Diethyl sulfide adsorbed on bare molybdenum(110) (lateral cell area: 1.12 nm²) was studied in transition-state theory on optB88-vdW//r²SCAN+rVV10 (remark: not checked against measurements), where its activation energy for molecular desorption from the Arrhenius equation at 250 °C equals 2.02 eV, its decadic logarithm of the molecular desorption rate constant in s⁻¹ at 150 °C equals -6.9, its decadic logarithm of the molecular desorption rate constant in s⁻¹ at 250 °C equals -2.3, its decadic logarithm of the molecular desorption rate constant in s⁻¹ at 350 °C equals 0.8 and its decadic logarithm of the molecular desorption rate constant in s⁻¹ at 450 °C equals 3.1.
Methoxo(methyl)bis(methylcyclopentadienyl)hafnium adsorbed on a full inhibitor layer of acetic acid (bound by AcOH + OH* → C2H3O2* + H2O; 3.4 per nm²), less one molecule per cell, on amorphous SiO₂ film surface with an areal OH density of 4.1/nm² (lateral cell area: 1.45 nm²) was studied in transition-state theory on HSE06-D3(BJ)//r²SCAN+rVV10 (remark: not checked against measurements; one patch of a glass that a learned potential made; the slab has a lower form; with estimated vibrations), where its activation energy for molecular desorption from the Arrhenius equation at 250 °C equals 1.00 eV, its decadic logarithm of the molecular desorption rate constant in s⁻¹ at 150 °C equals 6.8, its decadic logarithm of the molecular desorption rate constant in s⁻¹ at 250 °C equals 9.1 and its decadic logarithm of the molecular desorption rate constant in s⁻¹ at 350 °C equals 10.7.
MoOF4 adsorbed on a full inhibitor layer of aniline (bound by aniline + OH* → C6H6N* + H2O; 4.5 per nm²), less one molecule per cell, on amorphous Al₂O₃ film surface with an areal OH density of 7.2/nm² (lateral cell area: 1.11 nm²) was studied in transition-state theory on HSE06-D3(BJ)//r²SCAN+rVV10 (remark: not checked against measurements; its electronic state is in doubt; one patch of a glass that a learned potential made; the adsorbed precursor has a lower state, perhaps behind a barrier; the slab has a lower form; with estimated vibrations), where its activation energy for molecular desorption from the Arrhenius equation at 400 °C equals 0.98 eV, its decadic logarithm of the molecular desorption rate constant in s⁻¹ at 250 °C equals 8.6, its decadic logarithm of the molecular desorption rate constant in s⁻¹ at 400 °C equals 10.7 and its decadic logarithm of the molecular desorption rate constant in s⁻¹ at 550 °C equals 12.1.
Tricarbonyl(1,3-cyclohexadiene)ruthenium adsorbed on a full inhibitor layer of acetic acid (bound by AcOH + NH2* → C2H3O2* + NH3; 4.3 per nm²), less one molecule per cell, on a-Si₃N₄ slab terminated by NH₂ (4.3 nm⁻²) and NH (4.3 nm⁻²) (lateral cell area: 1.16 nm²) was studied in transition-state theory on r²SCAN+rVV10 (remark: not checked against measurements; one patch of a glass that a learned potential made; the slab has a lower form; with estimated vibrations), where its activation energy for molecular desorption from the Arrhenius equation at 250 °C equals 0.69 eV, its log10 of the prefactor of molecular desorption in s⁻¹ at 250 °C equals 18.1, its decadic logarithm of the molecular desorption rate constant in s⁻¹ at 150 °C equals 9.8, its decadic logarithm of the molecular desorption rate constant in s⁻¹ at 250 °C equals 11.4 and its decadic logarithm of the molecular desorption rate constant in s⁻¹ at 350 °C equals 12.4.
(cyclopentadienyl)tris(dimethylamido)hafnium adsorbed on a full inhibitor layer of acetylacetone (enol) (bound by Hacac → C5H7O2* + ½ H2; 2.7 per nm²) on bare tungsten(110) (lateral cell area: 1.48 nm²) was studied in transition-state theory on optB88-vdW//r²SCAN+rVV10 (remark: not checked against measurements; with estimated vibrations), where its activation energy for molecular desorption from the Arrhenius equation at 250 °C equals 0.86 eV, its decadic logarithm of the molecular desorption rate constant in s⁻¹ at 150 °C equals 8.9, its decadic logarithm of the molecular desorption rate constant in s⁻¹ at 250 °C equals 10.8 and its decadic logarithm of the molecular desorption rate constant in s⁻¹ at 350 °C equals 12.2.
Methanesulfonic acid adsorbed on clean TiN(100) (lateral cell area: 1.16 nm²) was studied in transition-state theory on r²SCAN+rVV10 (remark: not checked against measurements), where its activation energy for molecular desorption from the Arrhenius equation at 250 °C equals 0.88 eV, its log10 of the prefactor of molecular desorption in s⁻¹ at 250 °C equals 17.1, its decadic logarithm of the molecular desorption rate constant in s⁻¹ at 150 °C equals 6.6, its decadic logarithm of the molecular desorption rate constant in s⁻¹ at 250 °C equals 8.6, its decadic logarithm of the molecular desorption rate constant in s⁻¹ at 350 °C equals 9.9 and its decadic logarithm of the molecular desorption rate constant in s⁻¹ at 450 °C equals 10.9.
Within transition-state theory on rev-vdW-DF2//r²SCAN+rVV10, MoCl5 adsorbed on a full inhibitor layer of trimethoxy(propyl)silane (bound by Si(nPr)(OMe)3 + H* → SiC5H13O2* + CH4O; 2.0 per nm²), less one molecule per cell, on amorphous TiO2 with 4.1 OH per nm² (1.46 nm² cell) (remark: not checked against measurements; one patch of a glass that a learned potential made; with estimated vibrations) is found to have an activation energy for molecular desorption from the Arrhenius equation at 400 °C of 1.31 eV, a decadic logarithm of the molecular desorption rate constant in s⁻¹ at 250 °C of 5.1, a decadic logarithm of the molecular desorption rate constant in s⁻¹ at 400 °C of 8.0 and a decadic logarithm of the molecular desorption rate constant in s⁻¹ at 550 °C of 9.7.
(cyclopentadienyl)tris(dimethylamido)hafnium adsorbed on a full inhibitor layer of pyrrole (bound by pyrrole + OH* → C4H4N* + H2O; 3.3 per nm²), less one molecule per cell, on amorphous HfO₂ film surface with an areal OH density of 6.7/nm² (lateral cell area: 1.19 nm²) was studied in transition-state theory on rev-vdW-DF2//r²SCAN+rVV10 (remark: not checked against measurements; one patch of a glass that a learned potential made; with estimated vibrations), where its activation energy for molecular desorption from the Arrhenius equation at 250 °C equals 1.12 eV, its decadic logarithm of the molecular desorption rate constant in s⁻¹ at 150 °C equals 5.7, its decadic logarithm of the molecular desorption rate constant in s⁻¹ at 250 °C equals 8.3 and its decadic logarithm of the molecular desorption rate constant in s⁻¹ at 350 °C equals 10.0.